Computed values

According to PET-MAD-S 1.6 (machine-learned potential), Fr8ZrTiTe8 in Amm2 has a lowest Γ-point phonon frequency excluding acoustic modes (imaginary reported as negative) of 15.92 1/cm. According to PET-OMAD-S+D3(BJ) (machine-learned potential), C14H9I in Pnma (external pressure of 3 GPa) (remark: doubtful: it relaxed to a cell whose proportions differ from the given one's by over 8%) has a lowest Γ-point phonon frequency excluding acoustic modes (imaginary reported as negative) of 25.61 1/cm. According to SevenNet-0 (machine-learned potential), dichromium tritelluride (Cr2Te3) in R-3 has a lowest Γ-point phonon frequency excluding acoustic modes (imaginary reported as negative) of 66.73 1/cm. According to PET-OMat-S (machine-learned potential), CoPd7B4 in Amm2 has a lowest Γ-point phonon frequency excluding acoustic modes (imaginary reported as negative) of -87.06 1/cm. At the DFT-PBEsol level, strontium metaplumbate (SrPbO3) in Pm-3m shows a lowest Γ-point phonon frequency excluding acoustic modes (imaginary reported as negative) of -109.4 1/cm. According to DFT-PBEsol, CrVZrN3 in P3m1 has a lowest Γ-point phonon frequency excluding acoustic modes (imaginary reported as negative) of 142.1 1/cm. At the r2SCAN+D3(BJ) level, C48H20Cl4 in P-1 shows a lowest Γ-point phonon frequency excluding acoustic modes (imaginary reported as negative) of 25.20 1/cm. According to DFT-PBEsol, Li2RhGa in F-43m has a lowest Γ-point phonon frequency excluding acoustic modes (imaginary reported as negative) of 180.0 1/cm. According to DFT-HSE06, dimolybdenum phosphide (Mo2P) in I4/mcm has a lowest Γ-point phonon frequency excluding acoustic modes (imaginary reported as negative) of 150.0 1/cm. At the HSE06+D3 level, tetragonal CHN in I4mm (external pressure of 0.5 GPa) shows a lowest Γ-point phonon frequency excluding acoustic modes (imaginary reported as negative) of 224.8 1/cm. According to DFT-PBEsol, Tl3AsS3 in R3m (+0.8% isotropic strain within the (0001) plane) has a lowest Γ-point phonon frequency excluding acoustic modes (imaginary reported as negative) of 20.66 1/cm. At the DFT-PBEsol level, SrPO3 in I4/mmm shows a lowest Γ-point phonon frequency excluding acoustic modes (imaginary reported as negative) of -374.0 1/cm, an absorption edge at α = 10 μm⁻¹ of 2.368 eV, a reflectance at 589 nm of 25.31 %, a refractive index at 589 nm of 3.025, an extinction coefficient at 589 nm of 0.005 and a refractive index at 193 nm of 2.431. According to AM05, RbLiHgTe2 in I-4m2 has a lowest Γ-point phonon frequency excluding acoustic modes (imaginary reported as negative) of 44.48 1/cm. According to MACE-MPA-0 (machine-learned potential), Fe8GaP4 in I4/m has a lowest Γ-point phonon frequency excluding acoustic modes (imaginary reported as negative) of 101.5 1/cm. According to PET-OMat-S (machine-learned potential), Au6In2SnSb in Pmm2 has a lowest Γ-point phonon frequency excluding acoustic modes (imaginary reported as negative) of -42.85 1/cm. At the rVV10 level, TiSnPt2S8 in P2/m shows a lowest Γ-point phonon frequency excluding acoustic modes (imaginary reported as negative) of -71.44 1/cm.